Relaxed structures from a DFT study of the aqueous equilibrium [La(C5H7O2)(H2O)7]²⁺ ⇌ [La(C5H7O2)(OH)(H2O)5]⁺ + H2O + H⁺; ligand, in any protonation state: acetylacetonate

They can include metastable forms and fragments. Learned potentials proposed many of the starting structures.

A dissolved species (5 C, 18 H, 1 La and 8 O atoms, charge +1, singlet), relaxed in B3LYP-D4 in a continuum of water:
32
pbc="F F F"
La -0.496 0.136 -1.284
C 0.725 1.962 3.065
C 0.379 0.87 2.083
O 0.038 1.248 0.913
C 0.442 -0.475 2.504
C 0.117 -1.604 1.722
C 0.215 -2.975 2.346
O -0.267 -1.563 0.507
H 1.542 2.576 2.652
H 1.024 1.572 4.047
H -0.146 2.626 3.188
H 0.751 -0.657 3.533
H 0.916 -3.591 1.758
H -0.769 -3.468 2.293
H 0.549 -2.944 3.392
O -2.55 1.692 -0.671
O 0.397 2.719 -1.367
O 2.146 -0.317 -1.221
O -2.396 -1.114 -2.122
O -0.174 -2.31 -2.742
O 0.277 0.719 -3.766
H -3.124 -1.417 -1.564
H -0.1 1.516 -4.172
H 0.08 -3.021 -2.135
H 0.542 2.722 -0.402
H -2.349 2.597 -0.386
H 2.517 -0.28 -0.324
H -3.242 1.784 -1.346
H 2.696 0.287 -1.744
H 1.274 2.857 -1.759
H 0.136 0.012 -4.416
H -1.151 -2.158 -2.581

A dissolved species (5 C, 16 H, 1 La and 7 O atoms, charge +1, singlet), relaxed in B3LYP-D4 in a continuum of water:
29
pbc="F F F"
La -0.754 -1.072 0.726
C 2.753 -0.293 -2.532
C 1.897 0.035 -1.331
O 1.056 -0.856 -0.975
C 2.077 1.277 -0.685
C 1.392 1.717 0.466
C 1.726 3.075 1.037
O 0.495 1.049 1.082
H 2.101 -0.512 -3.394
H 3.444 0.518 -2.795
H 3.33 -1.209 -2.324
H 2.826 1.948 -1.103
H 2.509 3.594 0.469
H 2.05 2.96 2.084
H 0.814 3.696 1.048
O -3.162 -2.236 1.114
O 0.292 -2.509 2.194
O -1.345 -2.667 -1.317
O -2.297 0.489 -0.845
O -2.073 0.305 2.582
H -3.915 -1.778 0.706
H -3.416 -2.351 2.043
H 0.679 -3.114 2.835
H -2.277 -2.85 -1.513
H -0.94 -2.446 -2.17
H -2.29 0.254 -1.786
H -2.101 1.439 -0.823
H -3.042 0.298 2.529
H -1.828 1.239 2.676

A dissolved species (5 C, 14 H, 1 La and 6 O atoms, charge +1, singlet), relaxed in B3LYP-D4 in a continuum of water:
26
pbc="F F F"
La -1.511 -0.306 0.576
C 3.091 -1.778 0.494
C 1.905 -0.964 0.039
O 0.788 -1.229 0.596
C 2.092 0.022 -0.952
C 1.09 0.863 -1.478
C 1.455 1.85 -2.559
O -0.133 0.857 -1.107
H 2.876 -2.85 0.347
H 4.015 -1.517 -0.038
H 3.24 -1.625 1.576
H 3.098 0.139 -1.353
H 0.859 1.632 -3.462
H 2.522 1.823 -2.816
H 1.183 2.867 -2.231
O -2.465 -2.333 -0.057
O -3.249 0.976 -0.989
O -3.086 1.217 2.095
O -0.98 -0.772 3.142
H -2.083 -2.93 -0.716
H -4.173 0.687 -0.929
H -3.042 0.962 -1.937
H -2.765 1.523 2.958
H -3.467 2.003 1.672
H -1.196 -0.089 3.797
H -0.063 -1.028 3.333

A dissolved species (5 C, 12 H, 1 La and 5 O atoms, charge +1, singlet), relaxed in B3LYP-D4 in a continuum of water:
23
pbc="F F F"
La 0.238 -1.277 -1.589
C 0.461 -0.647 3.178
C 0.058 -0.303 1.766
O 0.441 -1.112 0.854
C -0.702 0.862 1.536
C -1.17 1.309 0.284
C -1.978 2.581 0.214
O -0.962 0.709 -0.825
H 0.107 0.088 3.911
H 1.56 -0.719 3.234
H 0.061 -1.642 3.437
H -0.958 1.466 2.405
H -1.469 3.296 -0.453
H -2.125 3.044 1.198
H -2.96 2.362 -0.237
O -1.287 -2.948 -2.121
O 2.829 -1.818 -1.614
O 0.904 0.297 -3.597
H -2.148 -3.06 -1.694
H 3.399 -1.211 -1.115
H 3.1 -2.707 -1.333
H 0.814 1.254 -3.46
H 1.787 0.177 -3.981

A dissolved species (5 C, 18 H, 1 La and 8 O atoms, charge +1, singlet), relaxed in B3LYP-D4 in a continuum of water:
32
pbc="F F F"
La 0.517 -1.14 0.557
C -1.798 3.045 1.173
C -1.183 1.924 0.368
O -0.844 0.881 1.019
C -1.034 2.089 -1.025
C -0.542 1.123 -1.932
C -0.525 1.455 -3.406
O -0.11 -0.029 -1.606
H -2.061 3.916 0.559
H -2.703 2.671 1.68
H -1.092 3.354 1.961
H -1.372 3.035 -1.448
H -1.133 0.713 -3.951
H 0.506 1.367 -3.785
H -0.906 2.462 -3.62
O -1.91 -1.976 -0.19
O -0.322 -2.363 2.472
O 2.189 0.954 0.353
O 3.018 -2.054 0.774
O 1.331 -0.507 3.218
O 0.902 -3.118 -1.182
H -2.153 -2.897 -0.008
H -2.105 -1.842 -1.131
H -1.26 -2.458 2.686
H 1.779 1.681 -0.143
H 3.026 0.778 -0.105
H 3.119 -3.02 0.779
H 3.488 -1.748 1.566
H 0.906 0.316 3.503
H 0.618 -1.208 3.263
H 1.55 -3.801 -0.949
H 0.105 -3.603 -1.446

A dissolved species (5 C, 16 H, 1 La and 7 O atoms, charge +1, singlet), relaxed in B3LYP-D4 in a continuum of water:
29
pbc="F F F"
La 0.674 -0.947 -0.927
C -0.837 -0.492 3.649
C -0.803 -0.151 2.178
O -0.027 -0.857 1.451
C -1.614 0.9 1.704
C -1.728 1.319 0.361
C -2.656 2.464 0.031
O -1.1 0.8 -0.62
H -1.507 0.163 4.221
H 0.182 -0.424 4.062
H -1.164 -1.539 3.768
H -2.221 1.428 2.439
H -2.077 3.272 -0.446
H -3.173 2.861 0.914
H -3.403 2.125 -0.706
O 0.069 0.328 -3.197
O 2.089 1.345 -0.792
O 2.785 -1.686 0.514
O -0.441 -2.84 -1.624
O 2.719 -1.525 -2.58
H -0.228 -0.218 -3.943
H -0.705 0.859 -2.946
H 2.791 1.366 -0.122
H 1.544 2.126 -0.605
H 3.384 -2.343 0.125
H 2.587 -2.014 1.405
H -0.896 -3.571 -2.055
H 3.281 -0.782 -2.85
H 2.476 -1.967 -3.408

A dissolved species (5 C, 14 H, 1 La and 6 O atoms, charge +1, singlet), relaxed in B3LYP-D4 in a continuum of water:
26
pbc="F F F"
La -0.71 -1.673 0.365
C 3.418 0.23 -1.233
C 1.959 0.258 -0.847
O 1.417 -0.872 -0.596
C 1.291 1.498 -0.792
C -0.077 1.687 -0.499
C -0.647 3.084 -0.539
O -0.89 0.749 -0.202
H 3.824 1.232 -1.426
H 3.997 -0.249 -0.426
H 3.543 -0.393 -2.134
H 1.874 2.386 -1.03
H -1.468 3.119 -1.275
H 0.103 3.842 -0.798
H -1.085 3.325 0.443
O -1.924 -2.326 -1.881
O -3.177 -1.457 1.336
O 0.315 -3.397 1.553
O -0.171 -0.36 2.582
H -2.619 -3.004 -1.873
H -2.282 -1.601 -2.418
H -3.266 -1.541 2.299
H -3.655 -0.644 1.109
H 1.074 -3.558 2.128
H -0.234 -0.828 3.429
H -0.609 0.494 2.725

A dissolved species (5 C, 12 H, 1 La and 5 O atoms, charge +1, singlet), relaxed in B3LYP-D4 in a continuum of water:
23
pbc="F F F"
La 1.016 -0.745 -1.556
C -0.733 -1.213 2.904
C -0.345 -0.463 1.653
O 0.147 -1.162 0.703
C -0.541 0.933 1.604
C -0.229 1.773 0.517
C -0.5 3.252 0.628
O 0.28 1.372 -0.585
H -1.467 -1.993 2.646
H -1.154 -0.558 3.677
H 0.156 -1.727 3.307
H -0.971 1.404 2.488
H -0.939 3.532 1.594
H 0.444 3.804 0.483
H -1.18 3.558 -0.185
O -0.018 -3.168 -1.773
O 3.311 -0.787 -1.222
O 0.243 -0.017 -3.968
H -0.642 -3.42 -1.073
H -0.458 -3.406 -2.604
H 3.739 -0.601 -0.374
H -0.697 0.165 -4.128
H 0.539 -0.531 -4.736

A dissolved species (5 C, 14 H, 1 La and 6 O atoms, charge +1, singlet), relaxed in B3LYP-D4 in a continuum of water:
26
pbc="F F F"
La -1.53 -0.284 0.601
C 3.021 -1.908 0.367
C 1.858 -1.022 -0.01
O 0.742 -1.282 0.55
C 2.067 0.018 -0.941
C 1.09 0.924 -1.399
C 1.481 1.973 -2.411
O -0.131 0.932 -1.021
H 2.77 -2.956 0.129
H 3.95 -1.632 -0.149
H 3.179 -1.854 1.457
H 3.072 0.127 -1.346
H 0.853 1.862 -3.31
H 2.539 1.913 -2.697
H 1.273 2.973 -1.995
O -2.425 -2.371 0.067
O -3.326 0.761 -1.068
O -3.107 1.255 2.105
O -0.86 -0.564 3.135
H -2.041 -2.983 -0.577
H -4.15 0.257 -1.163
H -3.01 0.898 -1.976
H -2.751 1.638 2.922
H -3.565 1.985 1.659
H -1.062 0.145 3.766
H 0.065 -0.804 3.306

A dissolved species with 12 outer waters (5 C, 40 H, 1 La and 19 O atoms, charge +1, singlet), relaxed in B3LYP-D4 in a continuum of water:
65
pbc="F F F"
La 0.536 0.299 -0.586
C 3.911 1.753 -3.787
C 3.126 1.825 -2.502
O 2.081 1.092 -2.434
C 3.567 2.683 -1.475
C 2.904 2.923 -0.255
C 3.467 3.947 0.697
O 1.829 2.337 0.111
H 3.258 2.048 -4.625
H 4.801 2.394 -3.778
H 4.214 0.708 -3.969
H 4.476 3.252 -1.664
H 4.411 4.38 0.344
H 3.622 3.478 1.682
H 2.729 4.754 0.838
O -1.443 -1.499 -0.236
O 1.327 -0.788 1.418
O 1.542 -1.846 -1.768
O -0.997 0.457 -2.733
O -1.346 1.9 0.166
H -2.162 -1.282 -0.876
H -1.879 -1.436 0.654
H 1.566 -1.734 1.395
H 1.026 -2.649 -1.531
H 1.414 -1.701 -2.729
H -0.571 -0.029 -3.466
H -1.9 0.088 -2.6
H -2.254 1.58 0.38
H -1.016 2.426 0.934
O -0.313 -0.582 3.4
H 0.34 -0.694 2.61
H -0.087 -1.288 4.023
O -2.659 -1.128 2.156
H -1.857 -0.928 2.706
H -3.105 -1.907 2.561
O 0.104 3.299 2.012
H 0.835 3.022 1.41
H 0.28 2.816 2.852
O 1.866 -3.68 1.313
H 1.556 -4.096 2.131
H 1.144 -3.832 0.661
O -3.807 0.773 0.616
H -3.514 0.095 1.277
H -4.544 1.254 1.021
O -3.941 -3.313 3.264
H -3.685 -4.147 2.838
H -4.903 -3.266 3.144
O -0.072 -3.769 -0.645
H -0.572 -4.501 -1.034
H -0.716 -3.028 -0.488
O 3.044 0.655 2.914
H 2.45 0.1 2.333
H 2.414 1.137 3.482
O 1.103 -0.638 -4.241
H 1.578 0.078 -3.742
H 1.509 -0.679 -5.118
O -3.418 -0.471 -1.837
H -3.748 0.026 -1.056
H -4.186 -0.961 -2.213
O -5.58 -1.821 -2.898
H -5.588 -1.825 -3.869
H -5.607 -2.759 -2.651
O 0.71 1.779 4.251
H 0.265 0.914 4.053
H 0.464 2.007 5.16

A dissolved species with 12 outer waters (5 C, 40 H, 1 La and 19 O atoms, charge +1, singlet), relaxed in B3LYP-D4 in a continuum of water:
65
pbc="F F F"
La 0.66 -0.247 0.382
C 4.426 0.353 -2.664
C 3.544 0.703 -1.491
O 2.395 0.139 -1.452
C 4.008 1.633 -0.542
C 3.254 2.178 0.517
C 3.855 3.285 1.346
O 2.065 1.818 0.818
H 3.949 0.714 -3.591
H 5.427 0.795 -2.585
H 4.509 -0.742 -2.749
H 5.012 2.031 -0.69
H 4.903 3.483 1.089
H 3.777 3.027 2.414
H 3.268 4.206 1.193
O -1.342 -1.773 1.145
O 2.146 -1.788 1.463
O -0.016 -1.839 -1.536
O -1.098 1.176 -0.989
O -0.456 0.807 2.519
H -2.156 -1.317 0.842
H -1.433 -1.95 2.11
H 3.053 -1.99 1.197
H -0.539 -2.676 -1.518
H 0.277 -1.664 -2.452
H -0.94 1.366 -1.947
H -1.363 2.022 -0.55
H -1.436 0.862 2.438
H -0.168 1.746 2.591
O -0.719 -5.217 1.059
H -0.089 -4.683 1.608
H -1.48 -5.375 1.638
O -1.498 -4.108 -1.284
H -1.376 -4.801 -1.95
H -1.227 -4.516 -0.417
O -1.128 -2.479 3.791
H -0.344 -3.008 3.494
H -1.767 -3.134 4.109
O 0.364 3.45 2.211
H -0.403 3.532 1.6
H 1.054 2.978 1.685
O 1.153 -0.612 -3.7
H 1.731 -0.897 -4.423
H 1.749 -0.356 -2.945
O -3.853 -2.675 -1.505
H -3.035 -3.224 -1.434
H -4.029 -2.607 -2.456
O -3.392 5.356 -0.412
H -3.967 5.093 -1.148
H -3.996 5.743 0.241
O -0.617 1.478 -3.658
H 0.051 0.762 -3.792
H -0.154 2.299 -3.883
O 0.976 -3.753 2.619
H 1.626 -4.26 3.127
H 1.496 -2.989 2.157
O -3.155 1.221 2.028
H -3.881 1.227 2.669
H -3.414 0.59 1.318
O -3.315 -0.331 -0.208
H -2.58 0.137 -0.665
H -3.538 -1.129 -0.747
O -1.893 3.259 0.585
H -2.468 2.683 1.135
H -2.464 3.987 0.246

A dissolved species with 12 outer waters (5 C, 44 H, 1 La and 21 O atoms, charge +1, singlet), relaxed in B3LYP-D4 in a continuum of water:
71
pbc="F F F"
La 0.77 0.001 0.063
C 5.328 1.332 1.007
C 4.133 0.417 1.089
O 3.232 0.575 0.196
C 4.078 -0.555 2.108
C 3.107 -1.57 2.214
C 3.257 -2.625 3.28
O 2.093 -1.679 1.444
H 4.986 2.38 1.023
H 5.836 1.174 0.041
H 6.044 1.168 1.822
H 4.903 -0.578 2.82
H 3.337 -3.615 2.801
H 4.135 -2.461 3.919
H 2.348 -2.642 3.903
O -1.004 -1.234 1.768
O 0.423 1.456 1.999
O -0.319 -2.256 -0.915
O -1.903 2.49 1.26
O 1.113 2.517 -0.796
O 1.331 -0.005 -2.576
O -1.576 0.872 -0.884
H -0.81 -0.88 2.678
H -0.721 -2.172 1.78
H 1.044 2.191 2.104
H -0.041 -2.497 -1.833
H -0.114 -3.004 -0.317
H -2.657 2.14 1.785
H -1.049 2.105 1.635
H 1.499 2.545 -1.684
H 0.342 3.137 -0.82
H 0.649 0.567 -2.998
H 2.191 0.475 -2.659
H -2.214 0.127 -0.979
H -1.877 1.46 -0.146
O -0.328 0.023 4.052
H 0.011 0.674 3.361
H -1.15 0.422 4.414
O -0.914 1.327 -3.452
H -1.23 1.366 -2.515
H -0.988 2.224 -3.809
O -2.921 -1.468 -1.453
H -2.068 -1.885 -1.188
H -2.821 -1.358 -2.427
O -1.04 4.214 -0.653
H -1.617 4.162 -1.43
H -1.501 3.686 0.042
O -3.566 -1.421 -6.427
H -4.13 -0.663 -6.649
H -3 -1.538 -7.207
O 0.317 -3.661 1.353
H 1.103 -3.068 1.489
H 0.503 -4.494 1.809
O 0.318 -2.401 -3.563
H -0.551 -2.036 -3.85
H 0.847 -1.597 -3.366
O -2.765 1.05 4.985
H -3.275 1.156 4.146
H -2.694 1.945 5.35
O 3.754 1.253 -2.37
H 3.745 2.213 -2.506
H 3.659 1.128 -1.391
O -3.687 -1.096 1.29
H -2.721 -1.181 1.491
H -3.716 -1.13 0.316
O -2.112 -1.105 -4.086
H -1.769 -0.186 -4.033
H -2.618 -1.17 -4.928
O -4.027 1.261 2.55
H -4.008 0.401 2.048
H -4.934 1.596 2.481

A dissolved species with 12 outer waters (5 C, 44 H, 1 La and 21 O atoms, charge +1, singlet), relaxed in B3LYP-D4 in a continuum of water:
71
pbc="F F F"
La 0.327 -0.232 0.355
C 4.844 1.119 1.538
C 3.569 0.323 1.668
O 2.752 0.382 0.68
C 3.365 -0.441 2.829
C 2.288 -1.329 3.059
C 2.282 -2.155 4.323
O 1.311 -1.499 2.264
H 4.604 2.164 1.286
H 5.44 0.714 0.704
H 5.449 1.091 2.453
H 4.14 -0.394 3.594
H 2.263 -3.224 4.055
H 3.15 -1.957 4.966
H 1.357 -1.947 4.885
O -1.726 -0.902 1.859
O -0.271 1.649 1.845
O -0.308 -2.87 -0.002
O -1.927 2.738 0.019
O 0.736 2.117 -1.071
O 1.372 -1.05 -1.981
O -1.709 0.353 -1.274
H -2.192 -0.225 2.396
H -2.348 -1.628 1.657
H 0.395 2.319 2.054
H -0.316 -3.082 -0.977
H 0.354 -3.458 0.395
H -2.82 2.764 0.421
H -1.331 2.398 0.75
H -0.079 2.635 -0.967
H 1.478 2.732 -0.854
H 1.389 -0.302 -2.63
H 2.307 -1.355 -1.904
H -2.495 -0.243 -1.161
H -1.947 1.23 -0.877
O -1.475 0.433 -3.981
H -2.047 1.12 -4.354
H -1.578 0.508 -2.996
O -2.459 1.39 3.166
H -1.543 1.59 2.757
H -2.378 1.5 4.125
O -4.315 2.325 1.449
H -4.859 3.036 1.82
H -3.726 2.02 2.188
O 3.908 1.184 -1.632
H 3.423 0.909 -0.809
H 3.245 1.148 -2.34
O 1.2 1.153 -3.589
H 1.011 1.636 -2.749
H 0.303 0.933 -3.927
O -2.907 -3.144 0.755
H -3.219 -4.009 1.06
H -1.959 -3.254 0.495
O 4.076 -1.676 -1.807
H 4.283 -0.719 -1.771
H 4.317 -2.011 -0.929
O -0.293 -3.134 -2.662
H 0.312 -2.357 -2.622
H -1.157 -2.78 -2.987
O -2.703 -2.076 -3.563
H -2.334 -1.219 -3.871
H -3.2 -1.838 -2.751
O 2.97 3.658 -0.657
H 3.509 2.949 -1.073
H 3.021 4.407 -1.269
O -3.832 -1.329 -1.095
H -3.611 -2.027 -0.437
H -4.531 -0.77 -0.675
O -5.655 0.281 0.167
H -6.301 0.7 -0.421
H -5.201 1.03 0.626
